Relaxed structures from a DFT study of AlCl4 adsorbed on Al/Cu-terminated η2-CuAl(001) (axes b < c < a)

They can include metastable forms and reference structures, such as a clean host or a free molecule. Learned potentials proposed many of the starting structures, and made any amorphous part.

A slab (Al61Cl4Cu55), relaxed in rev-vdW-DF2 with the first 80 atoms held:
120
Lattice="11.861 0 0 -5.7262 10.3872 0 0 0 30" pbc="T T F"
Al 3.222 1.439 6
Cu 5.719 1.651 6.026
Al -0.295 3.516 6
Cu 2.202 3.728 6.026
Al 8.048 5.594 6
Cu -1.315 5.806 6.026
Al 4.531 7.671 6
Cu 7.028 7.883 6.026
Al 1.013 9.749 6
Cu 3.511 9.961 6.026
Al 8.217 1.863 6.053
Al 4.699 3.94 6.053
Al 1.182 6.018 6.053
Al -2.335 8.095 6.053
Al 6.008 10.173 6.053
Cu 1.074 1.818 7.314
Cu 9.417 3.895 7.314
Cu 5.9 5.973 7.314
Cu 2.382 8.05 7.314
Cu -1.135 10.128 7.314
Cu 10.333 1.429 7.399
Cu 6.815 3.507 7.399
Cu 3.298 5.584 7.399
Cu -0.219 7.662 7.399
Cu -3.737 9.739 7.399
Al 5.745 1.694 8.638
Al 2.228 3.772 8.638
Al -1.29 5.849 8.638
Al 7.054 7.926 8.638
Al 3.536 10.004 8.638
Al 2.954 0.985 8.86
Al -0.563 3.063 8.86
Al 7.78 5.14 8.86
Al 4.263 7.217 8.86
Al 0.745 9.295 8.86
Al 0.163 0.276 9.083
Al 8.507 2.353 9.083
Al 4.989 4.431 9.083
Al 1.472 6.508 9.083
Al -2.046 8.586 9.083
Cu 7.436 0.541 10.321
Cu 3.919 2.618 10.321
Cu 0.401 4.696 10.321
Cu -3.116 6.773 10.321
Cu 5.227 8.851 10.321
Cu 4.834 0.152 10.406
Cu 1.317 2.229 10.406
Cu -2.201 4.307 10.406
Cu 6.143 6.384 10.406
Cu 2.625 8.462 10.406
Al 9.552 0.107 11.668
Cu 0.189 0.319 11.694
Al 2.686 0.531 11.72
Al 6.035 2.185 11.668
Cu 8.532 2.397 11.694
Al -0.832 2.608 11.72
Al 2.517 4.262 11.668
Cu 5.015 4.474 11.694
Al 7.512 4.686 11.72
Al -1 6.34 11.668
Cu 1.497 6.551 11.694
Al 3.995 6.763 11.72
Al -4.518 8.417 11.668
Cu -2.02 8.629 11.694
Al 0.477 8.841 11.72
Cu 7.404 0.486 12.982
Cu 3.886 2.564 12.982
Cu 0.369 4.641 12.982
Cu -3.148 6.718 12.982
Cu 5.195 8.796 12.982
Cu 4.802 0.097 13.067
Cu 1.284 2.175 13.067
Cu -2.233 4.252 13.067
Cu 6.111 6.33 13.067
Cu 2.593 8.407 13.067
Al 0.214 0.362 14.305
Al 8.557 2.44 14.305
Al 5.04 4.517 14.305
Al 1.523 6.595 14.305
Al -1.995 8.672 14.305
Al 5.787 1.765 14.525
Al 2.266 3.853 14.539
Al 3.589 10.077 14.539
Al 7.78 5.139 14.632
Al -1.254 5.886 14.564
Al 7.069 7.976 14.564
Al -0.52 3.084 14.731
Al 4.261 7.266 14.731
Al 2.987 1.037 14.761
Al 0.775 9.348 14.761
Cu 6.731 3.362 16.032
Cu 10.211 1.318 16.104
Cu 3.26 5.423 16.104
Cu -2.845 7.232 16.099
Cu -0.301 7.518 16.087
Cu -3.822 9.598 16.087
Cu 7.702 0.991 16.186
Cu 4.186 3.068 16.187
Cu 0.642 5.162 16.212
Cu 5.52 9.287 16.212
Cu 7.88 5.309 17.005
Al 0.571 1.024 17.104
Al 1.93 7.226 17.104
Al -1.62 9.306 17.131
Cu -0.524 3.253 17.206
Cu 4.411 7.344 17.205
Cu 3.042 1.153 17.26
Al 5.529 1.327 17.315
Al 1.977 3.402 17.31
Cu 0.851 9.452 17.26
Al 3.335 9.606 17.31
Al 8.845 3.053 17.41
Al 5.439 5.065 17.41
Al -1.555 5.508 17.481
Al 6.884 7.531 17.48
Al 7.867 5.287 19.313
Cl 8.434 3.01 19.78
Cl 5.601 4.686 19.782
Cl -1.722 5.899 19.825
Cl 7.307 7.574 19.824

A slab (Al61Cl4Cu55), relaxed in rev-vdW-DF2 with the first 80 atoms held:
120
Lattice="11.861 0 0 -5.7262 10.3872 0 0 0 30" pbc="T T F"
Al 3.222 1.439 6
Cu 5.719 1.651 6.026
Al -0.295 3.516 6
Cu 2.202 3.728 6.026
Al 8.048 5.594 6
Cu -1.315 5.806 6.026
Al 4.531 7.671 6
Cu 7.028 7.883 6.026
Al 1.013 9.749 6
Cu 3.511 9.961 6.026
Al 8.217 1.863 6.053
Al 4.699 3.94 6.053
Al 1.182 6.018 6.053
Al -2.335 8.095 6.053
Al 6.008 10.173 6.053
Cu 1.074 1.818 7.314
Cu 9.417 3.895 7.314
Cu 5.9 5.973 7.314
Cu 2.382 8.05 7.314
Cu -1.135 10.128 7.314
Cu 10.333 1.429 7.399
Cu 6.815 3.507 7.399
Cu 3.298 5.584 7.399
Cu -0.219 7.662 7.399
Cu -3.737 9.739 7.399
Al 5.745 1.694 8.638
Al 2.228 3.772 8.638
Al -1.29 5.849 8.638
Al 7.054 7.926 8.638
Al 3.536 10.004 8.638
Al 2.954 0.985 8.86
Al -0.563 3.063 8.86
Al 7.78 5.14 8.86
Al 4.263 7.217 8.86
Al 0.745 9.295 8.86
Al 0.163 0.276 9.083
Al 8.507 2.353 9.083
Al 4.989 4.431 9.083
Al 1.472 6.508 9.083
Al -2.046 8.586 9.083
Cu 7.436 0.541 10.321
Cu 3.919 2.618 10.321
Cu 0.401 4.696 10.321
Cu -3.116 6.773 10.321
Cu 5.227 8.851 10.321
Cu 4.834 0.152 10.406
Cu 1.317 2.229 10.406
Cu -2.201 4.307 10.406
Cu 6.143 6.384 10.406
Cu 2.625 8.462 10.406
Al 9.552 0.107 11.668
Cu 0.189 0.319 11.694
Al 2.686 0.531 11.72
Al 6.035 2.185 11.668
Cu 8.532 2.397 11.694
Al -0.832 2.608 11.72
Al 2.517 4.262 11.668
Cu 5.015 4.474 11.694
Al 7.512 4.686 11.72
Al -1 6.34 11.668
Cu 1.497 6.551 11.694
Al 3.995 6.763 11.72
Al -4.518 8.417 11.668
Cu -2.02 8.629 11.694
Al 0.477 8.841 11.72
Cu 7.404 0.486 12.982
Cu 3.886 2.564 12.982
Cu 0.369 4.641 12.982
Cu -3.148 6.718 12.982
Cu 5.195 8.796 12.982
Cu 4.802 0.097 13.067
Cu 1.284 2.175 13.067
Cu -2.233 4.252 13.067
Cu 6.111 6.33 13.067
Cu 2.593 8.407 13.067
Al 0.214 0.362 14.305
Al 8.557 2.44 14.305
Al 5.04 4.517 14.305
Al 1.523 6.595 14.305
Al -1.995 8.672 14.305
Al 5.783 1.756 14.524
Al 2.262 3.848 14.535
Al -1.246 5.924 14.539
Al 7.104 7.993 14.535
Al 3.572 10.067 14.524
Al 2.977 1.032 14.748
Al -0.523 3.101 14.733
Al 7.794 5.193 14.733
Al 4.293 7.26 14.748
Al 0.762 9.323 14.715
Cu 10.257 1.282 16.057
Cu 6.723 3.369 16.057
Cu 3.184 5.467 16.093
Cu -0.304 7.519 16.115
Cu -3.784 9.583 16.093
Cu 7.704 0.995 16.164
Cu 4.166 3.058 16.162
Cu 0.644 5.146 16.198
Cu -2.839 7.203 16.198
Cu 5.493 9.279 16.162
Al 0.594 0.976 17.114
Al 8.937 3.082 17.102
Al 5.395 5.146 17.114
Cu 3.05 1.131 17.245
Cu -0.467 3.199 17.218
Cu 7.853 5.29 17.218
Cu 4.344 7.372 17.245
Cu 0.845 9.463 17.172
Al 5.498 1.278 17.263
Al 1.995 3.385 17.307
Al 1.839 7.176 17.334
Al 6.828 7.536 17.307
Al -1.637 9.229 17.335
Al 3.291 9.587 17.263
Al -1.517 5.464 17.4
Cl -1.519 5.46 19.917
Cl 1.561 7.032 19.858
Cl -1.629 8.916 19.858
Al -0.475 7.227 20.668
Cl -0.408 7.338 22.757

A slab (Al61Cl4Cu55), relaxed in rev-vdW-DF2 with the first 80 atoms held:
120
Lattice="11.861 0 0 -5.7262 10.3872 0 0 0 30" pbc="T T F"
Al 3.222 1.439 6
Cu 5.719 1.651 6.026
Al -0.295 3.516 6
Cu 2.202 3.728 6.026
Al 8.048 5.594 6
Cu -1.315 5.806 6.026
Al 4.531 7.671 6
Cu 7.028 7.883 6.026
Al 1.013 9.749 6
Cu 3.511 9.961 6.026
Al 8.217 1.863 6.053
Al 4.699 3.94 6.053
Al 1.182 6.018 6.053
Al -2.335 8.095 6.053
Al 6.008 10.173 6.053
Cu 1.074 1.818 7.314
Cu 9.417 3.895 7.314
Cu 5.9 5.973 7.314
Cu 2.382 8.05 7.314
Cu -1.135 10.128 7.314
Cu 10.333 1.429 7.399
Cu 6.815 3.507 7.399
Cu 3.298 5.584 7.399
Cu -0.219 7.662 7.399
Cu -3.737 9.739 7.399
Al 5.745 1.694 8.638
Al 2.228 3.772 8.638
Al -1.29 5.849 8.638
Al 7.054 7.926 8.638
Al 3.536 10.004 8.638
Al 2.954 0.985 8.86
Al -0.563 3.063 8.86
Al 7.78 5.14 8.86
Al 4.263 7.217 8.86
Al 0.745 9.295 8.86
Al 0.163 0.276 9.083
Al 8.507 2.353 9.083
Al 4.989 4.431 9.083
Al 1.472 6.508 9.083
Al -2.046 8.586 9.083
Cu 7.436 0.541 10.321
Cu 3.919 2.618 10.321
Cu 0.401 4.696 10.321
Cu -3.116 6.773 10.321
Cu 5.227 8.851 10.321
Cu 4.834 0.152 10.406
Cu 1.317 2.229 10.406
Cu -2.201 4.307 10.406
Cu 6.143 6.384 10.406
Cu 2.625 8.462 10.406
Al 9.552 0.107 11.668
Cu 0.189 0.319 11.694
Al 2.686 0.531 11.72
Al 6.035 2.185 11.668
Cu 8.532 2.397 11.694
Al -0.832 2.608 11.72
Al 2.517 4.262 11.668
Cu 5.015 4.474 11.694
Al 7.512 4.686 11.72
Al -1 6.34 11.668
Cu 1.497 6.551 11.694
Al 3.995 6.763 11.72
Al -4.518 8.417 11.668
Cu -2.02 8.629 11.694
Al 0.477 8.841 11.72
Cu 7.404 0.486 12.982
Cu 3.886 2.564 12.982
Cu 0.369 4.641 12.982
Cu -3.148 6.718 12.982
Cu 5.195 8.796 12.982
Cu 4.802 0.097 13.067
Cu 1.284 2.175 13.067
Cu -2.233 4.252 13.067
Cu 6.111 6.33 13.067
Cu 2.593 8.407 13.067
Al 0.214 0.362 14.305
Al 8.557 2.44 14.305
Al 5.04 4.517 14.305
Al 1.523 6.595 14.305
Al -1.995 8.672 14.305
Al 5.762 1.759 14.548
Al 2.277 3.839 14.534
Al -1.244 5.921 14.529
Al 7.095 8.002 14.529
Al 3.57 10.034 14.569
Al 2.951 1.028 14.713
Al -0.53 3.126 14.742
Al 4.312 7.241 14.731
Al 0.761 9.333 14.747
Al 7.812 5.184 14.761
Cu 10.26 1.307 16.01
Cu 7.689 0.959 16.107
Cu 6.737 3.353 16.094
Cu 3.204 5.459 16.073
Cu -0.321 7.54 16.052
Cu -3.794 9.586 16.081
Cu 4.208 3.059 16.202
Cu 0.668 5.151 16.191
Cu -2.86 7.21 16.166
Cu 5.461 9.305 16.164
Al 0.59 0.975 17.122
Al 5.41 5.174 17.106
Al 1.895 7.286 17.141
Cu 3.078 1.125 17.175
Al 8.929 3.036 17.155
Cu -0.463 3.215 17.238
Cu 4.334 7.412 17.217
Cu 0.846 9.458 17.232
Al 2.014 3.368 17.297
Cu 7.872 5.296 17.261
Al -1.515 5.466 17.307
Al 6.814 7.569 17.309
Al -1.649 9.232 17.377
Al 5.561 1.326 17.476
Al 3.336 9.744 17.582
Cl 9.586 0.218 19.514
Al 0.419 9.611 19.557
Cl -1.805 8.859 19.693
Cl 5.857 1.52 19.831
Cl 1.27 8.736 21.283

A slab (Al61Cl4Cu55), relaxed in rev-vdW-DF2 with the first 80 atoms held:
120
Lattice="11.861 0 0 -5.7262 10.3872 0 0 0 30" pbc="T T F"
Al 3.222 1.439 6
Cu 5.719 1.651 6.026
Al -0.295 3.516 6
Cu 2.202 3.728 6.026
Al 8.048 5.594 6
Cu -1.315 5.806 6.026
Al 4.531 7.671 6
Cu 7.028 7.883 6.026
Al 1.013 9.749 6
Cu 3.511 9.961 6.026
Al 8.217 1.863 6.053
Al 4.699 3.94 6.053
Al 1.182 6.018 6.053
Al -2.335 8.095 6.053
Al 6.008 10.173 6.053
Cu 1.074 1.818 7.314
Cu 9.417 3.895 7.314
Cu 5.9 5.973 7.314
Cu 2.382 8.05 7.314
Cu -1.135 10.128 7.314
Cu 10.333 1.429 7.399
Cu 6.815 3.507 7.399
Cu 3.298 5.584 7.399
Cu -0.219 7.662 7.399
Cu -3.737 9.739 7.399
Al 5.745 1.694 8.638
Al 2.228 3.772 8.638
Al -1.29 5.849 8.638
Al 7.054 7.926 8.638
Al 3.536 10.004 8.638
Al 2.954 0.985 8.86
Al -0.563 3.063 8.86
Al 7.78 5.14 8.86
Al 4.263 7.217 8.86
Al 0.745 9.295 8.86
Al 0.163 0.276 9.083
Al 8.507 2.353 9.083
Al 4.989 4.431 9.083
Al 1.472 6.508 9.083
Al -2.046 8.586 9.083
Cu 7.436 0.541 10.321
Cu 3.919 2.618 10.321
Cu 0.401 4.696 10.321
Cu -3.116 6.773 10.321
Cu 5.227 8.851 10.321
Cu 4.834 0.152 10.406
Cu 1.317 2.229 10.406
Cu -2.201 4.307 10.406
Cu 6.143 6.384 10.406
Cu 2.625 8.462 10.406
Al 9.552 0.107 11.668
Cu 0.189 0.319 11.694
Al 2.686 0.531 11.72
Al 6.035 2.185 11.668
Cu 8.532 2.397 11.694
Al -0.832 2.608 11.72
Al 2.517 4.262 11.668
Cu 5.015 4.474 11.694
Al 7.512 4.686 11.72
Al -1 6.34 11.668
Cu 1.497 6.551 11.694
Al 3.995 6.763 11.72
Al -4.518 8.417 11.668
Cu -2.02 8.629 11.694
Al 0.477 8.841 11.72
Cu 7.404 0.486 12.982
Cu 3.886 2.564 12.982
Cu 0.369 4.641 12.982
Cu -3.148 6.718 12.982
Cu 5.195 8.796 12.982
Cu 4.802 0.097 13.067
Cu 1.284 2.175 13.067
Cu -2.233 4.252 13.067
Cu 6.111 6.33 13.067
Cu 2.593 8.407 13.067
Al 0.214 0.362 14.305
Al 8.557 2.44 14.305
Al 5.04 4.517 14.305
Al 1.523 6.595 14.305
Al -1.995 8.672 14.305
Al 2.274 3.844 14.529
Al -1.249 5.924 14.529
Al 7.089 8.002 14.534
Al 3.585 10.05 14.549
Al 5.755 1.738 14.57
Al 2.951 1.04 14.732
Al 7.82 5.2 14.742
Al 4.302 7.236 14.712
Al 0.771 9.327 14.747
Al -0.54 3.112 14.76
Cu 6.744 3.383 16.01
Cu 7.681 0.965 16.108
Cu 10.236 1.287 16.094
Cu 3.192 5.46 16.08
Cu -0.277 7.514 16.051
Cu -3.801 9.597 16.074
Cu 4.204 3.042 16.164
Cu 0.66 5.131 16.165
Cu -2.847 7.226 16.19
Cu 5.473 9.317 16.202
Al 0.611 1.003 17.106
Al 5.396 5.142 17.122
Al -1.569 9.332 17.141
Cu 3.09 1.141 17.217
Al 8.9 3.054 17.155
Cu 7.866 5.301 17.238
Cu 4.326 7.393 17.174
Cu 0.84 9.463 17.231
Cu -0.471 3.219 17.261
Al 2.03 3.39 17.308
Al -1.516 5.467 17.307
Al 6.803 7.545 17.296
Al 1.846 7.167 17.374
Al 3.302 9.664 17.477
Al 5.615 1.393 17.584
Cl 6.12 2.265 19.517
Al 1.177 9.158 19.555
Cl 1.589 6.846 19.689
Cl 3.328 10.011 19.832
Cl -0.007 9.478 21.276

A slab (Al61Cl4Cu55), relaxed in rev-vdW-DF2 with the first 80 atoms held:
120
Lattice="11.861 0 0 -5.7262 10.3872 0 0 0 30" pbc="T T F"
Al 3.222 1.439 6
Cu 5.719 1.651 6.026
Al -0.295 3.516 6
Cu 2.202 3.728 6.026
Al 8.048 5.594 6
Cu -1.315 5.806 6.026
Al 4.531 7.671 6
Cu 7.028 7.883 6.026
Al 1.013 9.749 6
Cu 3.511 9.961 6.026
Al 8.217 1.863 6.053
Al 4.699 3.94 6.053
Al 1.182 6.018 6.053
Al -2.335 8.095 6.053
Al 6.008 10.173 6.053
Cu 1.074 1.818 7.314
Cu 9.417 3.895 7.314
Cu 5.9 5.973 7.314
Cu 2.382 8.05 7.314
Cu -1.135 10.128 7.314
Cu 10.333 1.429 7.399
Cu 6.815 3.507 7.399
Cu 3.298 5.584 7.399
Cu -0.219 7.662 7.399
Cu -3.737 9.739 7.399
Al 5.745 1.694 8.638
Al 2.228 3.772 8.638
Al -1.29 5.849 8.638
Al 7.054 7.926 8.638
Al 3.536 10.004 8.638
Al 2.954 0.985 8.86
Al -0.563 3.063 8.86
Al 7.78 5.14 8.86
Al 4.263 7.217 8.86
Al 0.745 9.295 8.86
Al 0.163 0.276 9.083
Al 8.507 2.353 9.083
Al 4.989 4.431 9.083
Al 1.472 6.508 9.083
Al -2.046 8.586 9.083
Cu 7.436 0.541 10.321
Cu 3.919 2.618 10.321
Cu 0.401 4.696 10.321
Cu -3.116 6.773 10.321
Cu 5.227 8.851 10.321
Cu 4.834 0.152 10.406
Cu 1.317 2.229 10.406
Cu -2.201 4.307 10.406
Cu 6.143 6.384 10.406
Cu 2.625 8.462 10.406
Al 9.552 0.107 11.668
Cu 0.189 0.319 11.694
Al 2.686 0.531 11.72
Al 6.035 2.185 11.668
Cu 8.532 2.397 11.694
Al -0.832 2.608 11.72
Al 2.517 4.262 11.668
Cu 5.015 4.474 11.694
Al 7.512 4.686 11.72
Al -1 6.34 11.668
Cu 1.497 6.551 11.694
Al 3.995 6.763 11.72
Al -4.518 8.417 11.668
Cu -2.02 8.629 11.694
Al 0.477 8.841 11.72
Cu 7.404 0.486 12.982
Cu 3.886 2.564 12.982
Cu 0.369 4.641 12.982
Cu -3.148 6.718 12.982
Cu 5.195 8.796 12.982
Cu 4.802 0.097 13.067
Cu 1.284 2.175 13.067
Cu -2.233 4.252 13.067
Cu 6.111 6.33 13.067
Cu 2.593 8.407 13.067
Al 0.214 0.362 14.305
Al 8.557 2.44 14.305
Al 5.04 4.517 14.305
Al 1.523 6.595 14.305
Al -1.995 8.672 14.305
Al 5.787 1.765 14.541
Al 2.278 3.829 14.518
Al -1.258 5.912 14.541
Al 7.093 7.985 14.541
Al 3.562 10.076 14.518
Al 2.983 1.025 14.745
Al -0.529 3.074 14.702
Al 4.255 7.253 14.702
Al 0.766 9.339 14.745
Al 7.819 5.206 14.82
Cu 10.233 1.282 16.061
Cu 6.744 3.386 16.089
Cu 0.647 5.107 16.104
Cu 3.217 5.425 16.061
Cu -2.863 7.202 16.148
Cu -0.34 7.533 16.078
Cu 5.468 9.264 16.104
Cu -3.791 9.571 16.078
Cu 7.686 0.99 16.188
Cu 4.192 3.054 16.188
Al 0.576 0.941 17.117
Al 8.942 3.122 17.13
Al 5.452 5.183 17.13
Al 1.855 7.191 17.117
Cu 3.036 1.119 17.232
Cu -0.458 3.174 17.168
Cu 4.309 7.363 17.168
Cu 0.823 9.432 17.232
Al 5.477 1.241 17.282
Al 1.992 3.376 17.281
Al 3.303 9.607 17.281
Cu 7.921 5.38 17.418
Al -1.428 5.467 17.444
Al 6.785 7.621 17.444
Al -1.696 9.178 17.446
Cl -0.886 5.62 19.625
Al -3.262 6.526 19.572
Cl 6.658 8.171 19.625
Cl -2.044 8.589 19.659
Cl 8.136 5.745 21.493
